Calculated properties

Task: estimate the DFT-PBEsol result for an orthorhombic hafnium silicate(010) slab (space group Cmmm) (6.6 Å film).
Answer: ionization potential 7.32 eV

Q: What does PET-OMat-S (machine-learned potential) give for V_Co^0 in tetragonal IrCoAl2 (space group P4/mmm) (32-atom cell, from the pure elements)?
A: The defect formation energy is 1.17 eV.

Task: estimate the HSEsol result for CaMnF4 (space group I4/mcm).
Answer: calculated widest gap near the Fermi level 4.959 eV, calculated gap between filled and empty levels 4.959 eV and largest spin moment on one atom 4.240 μB

Q: What does DFT-PBE give for Ge_Si^0 (site 3 of 3) in triclinic SnSiGe2 (space group P1) (24-atom cell)?
A: The mean outward shift of the defect site's first shell of neighbours is 0.045 Å and the largest shift of a host atom is 0.050 Å.

Task: estimate the DFT-PBE result for trigonal GeSi2 (space group P-3m1).
Answer: calculated widest gap near the Fermi level 0.591 eV and calculated gap between filled and empty levels 0.591 eV

Q: What does PBE0@PBE give for a sheet of MgZnCl4 (space group C2/m) (2 layers)?
A: The electron affinity is 2.56 eV.

Q: What does PW91 give for a tetragonal Fe2Co3(001) slab (space group I4/mmm) (21.3 Å film)?
A: The net moment is 2.14 μB per atom.

Q: What does DFT-PBE give for a C54 titanium disilicide(001) slab (space group Fddd) (6.4 Å film)?
A: The surface energy is 1.95 J/m².

Q: What does DFT-PBE give for an orthorhombic Ta2VC3(001) slab (space group Immm) (9.2 Å film)?
A: The work function is 4.01 eV.

Task: estimate the DFT (LDA) result for a freestanding sheet of monoclinic CdSnCl4 (space group C2/m) (1 layer).
Answer: ionization potential 6.89 eV

Q: What does DFT (LDA) give for a freestanding sheet of monoclinic Sb4SSeTe4 (space group Cm) (2 layers)?
A: The calculated band gap is 0.35 eV.

Task: estimate the DFT-r2SCAN result for V_Ta^0 in cubic K2TaNbO6 (space group Fm-3m) (40-atom cell, from the pure elements).
Answer: defect formation energy 18.98 eV